beta-Si₃N₄ (0001) (clean surface), surface Si atom (bonded to 3 N, and to N of the adsorbate; 0.2 Å below the adsorbate-free surface's top heavy atom) beside reacted SiH2(NEt2)2 (split into C8H21N2Si (on N and Si) and H (on Si)), adsorbate coverage of 0.67 per nm² | HSE06 ΔSCF on r²SCAN+rVV10 geometries (remark: its lab check passed, but had no case like this; the surface is metastable, as it has a lower form; other products may be lower) | Si 2p3/2 core-level binding energy (CLBE, from the surface's pre-adsorption vacuum level, aligned to one measured peak) 107.14 eV | Si 2p3/2 binding energy shift relative to the substrate peak 0.33 eV
amorphous In-Ga oxide (In:Ga = 1:2), Ga atom (bonded to 4 O; to 5 O without the defect; 2.32 Å from the defect) at an O vacancy (charge 0; the missing O was bonded to 3 Ga; nearest metals Ga at 1.4 Å, Ga at 1.6 Å, Ga at 2.3 Å, In at 3.2 Å and In at 3.7 Å) | r2SCAN meta-GGA (remark: such values missed their lab check; a learned potential made the glass; includes a lasting rearrangement of the glass) | ⁷¹Ga QCC (C_Q) -18.4 MHz | asymmetry parameter η of the electric field gradient tensor 0.33
α-cristobalite SiO2(101) with 4.9 single silanols per nm², reaction O-AlMe(OiPr)* + NH2 → O-AlMe(OCMe2)* + NH3 (hydrogen abstraction by a radical; following O-H* + AlMe2(OiPr) → O-AlMe(OiPr)* + CH4; the grafted Al is bonded to one O and one OH of the surface), 1.63 nm² cell | r²SCAN+rVV10 (remark: not checked against measurements; depends by tenths of an eV on whether the radical is hydrogen-bonded; depends on whether the radical takes a hydrogen bond; other bonds change too; the saddle may be that of another motion) | reverse energy barrier from the product state before desorption 1.10 eV | overall Ea (max. rise from any state to a later state, incl. desorption) 1.15 eV
non-crystalline In-Zn oxide of metal composition In:Zn = 1:2, O atom (neighbours In at 2.10 Å (which has 5 O), In at 2.16 Å (5 O), In at 2.20 Å (5 O), In at 2.62 Å (6 O); 2.66 Å from the defect) at an O vacancy holding one H (charge +1; as H on metal; the missing O was bonded to 2 In and 2 Zn; nearest metals Zn at 2.0 Å, In at 2.1 Å, Zn at 2.1 Å, In at 2.5 Å and Zn at 2.9 Å) | r²SCAN ΔSCF (remark: not checked against measurements; a learned potential made the glass; without the cell's charged background, about 0.2 eV higher per unit of positive charge) | O 1s core-level shift (CLS) from the mean O binding energy in the pristine film -0.06 eV
OSG (SiCOH) with one methyl group per three Si atoms (modeled as Si₃₀C₁₀O₅₅H₃₀), reaction Si-CH3 + HBr → Si-Br + CH4 of one molecule with one Si-CH3 bond, site selected as typical, Si–C distance 1.83 Å, first shell of 3 O and 1 C for the attacked Si, 3 H and 1 Si for the leaving C, Si–C–neighbor angles 110°, 111°, 111° | r²SCAN+rVV10 (remark: this method missed its lab check on reaction energies; the glass is a bond-switching model) | free energy change of the reaction at 25 °C with the by-product evolved as gas and every gaseous species at 1 bar -0.83 eV | free energy change of the reaction at 400 °C with the by-product evolved as gas and every gaseous species at 1 bar -0.79 eV | free energy change of the reaction at 900 °C with the by-product evolved as gas and every gaseous species at 1 bar -0.71 eV
decomposition of adsorbed cyclo[CH₂CH₂CH₂CHCHCH] to adsorbed 1,3-cyclohexadiene and adsorbed H on Pt(111), chd: 1,3-cyclohexadiene | r²SCAN+rVV10//rev-vdW-DF2 (remark: not checked against measurements) | energy change of the surface reaction, each species adsorbed on its own -0.30 eV
4H-SiC(112̄0) passivated with hydrogen except at the sites involved, reaction CH3* + H* → CH2* + H2(g) (elimination from an adsorbed fragment; the group's H leaves with the other site's H) at two bonded surface atoms (Si-CH3 and C-H), in-plane supercell area of 1.07 nm² | r²SCAN+rVV10 (remark: its k-points omit Γ, so the gap may be too wide) | highest occupied level of the slab relative to the vacuum level before the reaction -5.49 eV | lowest unoccupied energy level of the starting slab with respect to vacuum -1.54 eV
zinc blende cadmium telluride, Sn substituting for Cd, ground-state configuration in each charge state | r2SCAN meta-GGA (remark: not checked against measurements) | one third of the trace of the isotropic elastic dipole tensor, Tr(P)/3, in the +1 charge state with the Fermi energy at the valence-band edge (positive if the defect expands the lattice) 4.3 eV
alpha-aluminium oxide, complex of Ca substituting for Al and the H interstitial, charge +2, spin 1, about C1 symmetry, nucleus: O with 3 Al at 1.86 to 1.94 Å and 1 Ca at 2.15 Å, 2.15 Å from the atom with the most spin | HSE06 hybrid DFT | ¹⁷O Fermi contact term -32.7 MHz | anisotropic ¹⁷O hyperfine coupling constant b (A∥ = a + 2b) -32.8 MHz | electric quadrupole interaction constant eQV_zz/h of O-17 -6.04 MHz | ηQ 0.28 | site spin magnetisation (Voronoi-cell integration) 0.391 electrons | atomic s spin population ρs (PAW sphere) 0.011 electrons
hydroxylated m-HfO₂(1̄11) surface (OH coverage: 2.3 nm⁻² terminal, 2.3 nm⁻² bridging), band of the antisymmetric Hf-O stretch of OH bonded to two Hf (one mode per cell) at the reacting site after the step O-H* + HfI4 → O-HfI3* + HI, in-plane cell area of 1.3 nm² | r²SCAN+rVV10 (remark: not checked against measurements; the product may have lower forms; less sure, as it couples to atoms that were held) | infrared intensity I⊥ (per cell, field perpendicular to the surface plane) 0.1 km/mol
TiN (space group Fm-3m), open step along [11-2] on the Ti-ended (111) surface, unreconstructed, one layer high, from the vicinal (243) surface with terraces 8.9 Å wide, second lowest-energy edge termination in PBEsol at midway chemical potentials, whose least coordinated atom is Ti with 2 neighbours, stoichiometric | LDA on rescaled PBEsol geometries (remark: such dipoles came out smaller than the few measured ones) | step dipole per period along the edge (positive values lower the work function) 0.964 D
(110)-oriented silicon with hydrogen surface termination outside the reaction site, band of the Si-H stretch of SiH bonded to Ge and two Si (one mode per cell) at the reacting site after the step GeH4(g) → GeH3* + H* (at two bonded surface atoms (bare Ge and bare Ge)), in-plane cell area of 1.3 nm² | r²SCAN+rVV10 (remark: the product may have lower forms) | harmonic frequency 2150 cm-1 | ν_anh (Morse estimate) 2070 cm-1 | harmonic frequency ω of the deuterated analog (D for H) 1546 cm-1
non-crystalline InGaZnO₄ formed by cooling at 270 kelvin per picosecond, nearest metal to an H on metal at an O vacancy holding one H (charge -1; with two electrons trapped on metals) | LAK ΔSCF on r²SCAN geometries (remark: not checked against measurements; a learned potential made the glass; without the cell's charged background, about 0.2 eV higher per unit of positive charge; most sites may ionize in a larger cell; most sites include a lasting rearrangement of the glass; most sites are probably less stable than at charge +1) | avg. ΔBE(Zn 2p) (9 Zn sites, vs. mean Zn BE of the defect-free film) 0.23 eV | min. ΔBE(Zn 2p) (9 Zn sites, vs. mean Zn BE of the defect-free film) 0.00 eV | shift in Zn 2p core-electron binding energy (ΔCEBE) from the Zn average of the film without defects, maximum of 9 zinc sites 0.67 eV
substitutional N on an O site near the amorphous HfO₂/amorphous InGaZn₄O₇ interface, d = 1.9 Å from interface 2 into a-InGaZn₄O₇, first shell 1 Ga / 1 In / 2 Zn | HISS (remark: one site in one model; a nearby site is lower; a lower state of another sort isn't counted; includes a wider rearrangement of the stack; not converged with the cell's size; the same calculation in HSE06 missed its lab check) | effective electron correlation energy, U_eff, of the defect in charge state +4 -0.20 eV | effective electron correlation energy, U_eff, of the defect in charge state +3 1.24 eV
gas-phase dissociative electron attachment e⁻ + Pt(MeCp)HMe2 → Pt(MeCp)HMe + CH3⁻ | B2GP-PLYP-D3(BJ)//ωB97X-D3(BJ) (remark: not checked against measurements) | thermodynamic threshold (T = 0 K) 2.45 eV
N_Si–H near the SiO₂-on-Si(001) interface, model 2, in the silicon, 3.1 Å away from interface 1 | HISS (remark: one site in one model; not checked against measurements) | passivation energy relative to H₂ molecules (negative if exothermic) with the Fermi level at Si midgap -0.93 eV
CH₃O adsorbed on Co/Si-terminated CoSi₂(110), in-plane cell area 1.21 nm² | rev-vdW-DF2 (remark: the surface itself rearranges; at best metastable in rev-vdW-DF2; lies above a mixture of thinner and denser layers in rev-vdW-DF2; may be far too high, as forms that rebuild the surface were set aside) | work function of the adsorbate-covered surface at 12.4 per nm² 2.48 eV | mean net charge per adsorbate from Bader analysis, coverage 12.4 per nm² -0.81 e
1,3-C6H8 on CH₃-precovered Ru(0001) (5.9 nm⁻²), 1.02 nm² cell, chd: 1,3-cyclohexadiene | optB88-vdW//rev-vdW-DF2 (remark: the same calculation in rev-vdW-DF2 missed its lab check on clean surfaces) | adsorption energy ΔE_ads (exothermic negative) -1.36 eV | shift in adsorption energy vs. the clean surface (positive if weaker) 0.93 eV
c-indium sesquioxide, Au substituting for In, 6-fold O-coordinated In site, mean distance 2.18 Å, total magnetic moment 1 μB for q = +1 and 0 μB for q = 0, metastable configuration for q = 0 | DD-r²SCAN (remark: one charge is never the lowest (negative U); the host also self-traps holes; such values missed their lab check) | vertical emission energy for radiative capture of a hole by the defect in charge state 0 0.87 eV | vertical hole photoionization energy of the defect in charge state +1 3.29 eV
wurtzite gallium(III) nitride (space group P6₃mc), complex of Mg substituting for Ga and Zn substituting for Ga, N↑ − N↓ equivalent to 1 μB at q = -1 and 0 μB at q = -2 | HSE06 hybrid DFT (remark: the pair isn't bound at some charges; such values missed their lab check) | E(q = -1, Req of q = -2) − E(q = -1, Req of q = -1) 0.40 eV | dimensionless Huang–Rhys coupling constant S for the defect relaxing in charge state -1 from its charge -2 geometry 9.4 | energy of the effective phonon mode at charge -1, 1D configuration coordinate for the -1/-2 transition 32 meV | E(q = -2, Req of q = -1) − E(q = -2, Req of q = -2) 0.53 eV | dimensionless Huang–Rhys coupling constant S for the defect relaxing in charge state -2 from its charge -1 geometry 11 | energy of the effective phonon mode at charge -2, 1D configuration coordinate for the -1/-2 transition 39 meV
cubic yttrium(III) oxide (space group Ia3̄), complex of Hf substituting for Y and Si substituting for Y, charge 0, C1 symmetry, local vibrational mode: the 3rd highest of 3 | r2SCAN meta-GGA (remark: its lab check passed, but had no case like this) | harmonic vibrational frequency 705 cm-1 | harmonic LVM frequency ω with ³⁰Si instead of ²⁸Si as the defect Si atom 700 cm-1
amorphous In-Ga-Zn oxide (In:Ga:Zn = 3:2:1), O atom (bonded to 2 In, 1 Ga and 1 Zn; 3.68 Å from the defect) at interstitial H (charge +1; as a hydroxyl; nearest metals Zn at 2.4 Å, In at 2.5 Å, Zn at 2.5 Å, Ga at 2.6 Å and Zn at 2.7 Å) | HSE06 on r²SCAN geometries (remark: such values missed their lab check; a learned potential made the glass; the sign means little, as η is near 1) | ¹⁷O C_Q 2.04 MHz
Zn4SeS3 (space group P-43m), interstitial Mg, an ordered alloy, with the pure elements as reservoirs | HSE06 hybrid DFT (remark: a lower state may be missing; not checked against measurements) | defect formation energy at mid-gap 0.70 eV | defect charge state q (EF at midgap) 2 e | E_f(q = +2, EF = E_VBM) -2.34 eV
titanium disilicide (space group Fddd), free-standing (010) slab, 0.62 nm thick,, a < b < c, 9 atomic layers thick, both surfaces Si-terminated and cut 0.72 Å above the next Ti layer, ordered N adlayer of 4.9 atoms/nm² on the top surface | r2SCAN meta-GGA (remark: partly reconstructed from the ideal cut) | relaxed interlayer distance between layers 1 and 2 from the top 0.796 Å | relaxed interlayer distance between layers 2 and 3 from the top 0.846 Å | relaxed interlayer distance between layers 3 and 4 from the top 0.513 Å